1. orthorhombic PbHg₃S₂Se₂ (Fmm2): DFT-LDA computed band gap 0.96 eV
2. rhombohedral Pb₂ScBiO₆ (R3̄): HSE06 hybrid DFT mean electron mass 0.54 m_e
3. Ru3CuGa4 (R-3m), at 8 GPa: MS-PBEl density of states within about 0.2 eV of the Fermi level 0.241 states/eV per atom
4. tetragonal TaCrIr₆ (P4/mmm): MACE-MPA-0 (machine-learned potential) volume 14.7 Å³/atom
5. orthorhombic SrHfSe₃ (Amm2): r2SCAN meta-GGA energy of formation -1.69 eV/atom
6. orthorhombic La₄WSe₂S (Fmmm): r2SCAN meta-GGA volume 28.1 Å³/atom
7. tetragonal In₂CoNi₉ (P4/mmm): MACE-MPA-0 (machine-learned potential) lowest optical phonon at the zone centre (negative if imaginary) 86.59 cm⁻¹
8. trigonal Pt₂Ni₃Pb₄ (P3m1), -0.75% biaxial strain in the (0001) plane: SevenNet-0 (machine-learned potential) energy relative to the unstrained cell 1.007 meV/atom, mean in-plane stress, positive in tension -1.093 GPa
9. hexagonal diamond Si (P63/mmc), -1.2% biaxial strain in the (11-20) plane: DFT-LDA energy relative to the unstrained cell 3.946 meV/atom, mean in-plane stress, positive in tension -2.704 GPa
10. La4GeAsTe2 (P2/m): HSE06 hybrid DFT (remark: without LO-TO splitting) top optical phonon 168 cm-1
11. orthorhombic V₂Co₃ (Cmcm): AM05 density of states within about 0.2 eV of the Fermi level 1.144 states/eV per atom
12. trigonal WZrSe₃Te (P3̄m1): r²SCAN+rVV10 density 7.257 g/cm³, mean distance to the nearest neighbour 2.655 Å, lattice constant a 3.560 Å, lattice constant c 26.67 Å, mean distance from the Zr site to its 6 nearest neighbours 2.676 Å
13. FeCo2Zn (Fm-3m): HISS net moment 1.70 μB/atom
14. triclinic C₅H₆N₂O₅ (P1̄), +2.4% biaxial strain in the (001) plane, other dimensions held: r²SCAN+D3(BJ) (remark: doubtful) mean electron mass 6.00 m_e
15. monoclinic PbS₃ (P2₁/m), at 1.5 GPa: r2SCAN meta-GGA computed smallest direct gap 0.288 eV
16. tetragonal YAu₄Ag₂ (I4/mmm), -1% biaxial strain in the (001) plane: r2SCAN meta-GGA lattice constant a 7.042 Å, lattice constant c 5.416 Å, density 13.51 g/cm³, mean distance to the nearest neighbour 2.799 Å, shortest distance from Au to its first shell of neighbours 2.794 Å, longest distance from Au to its first shell of neighbours 3.352 Å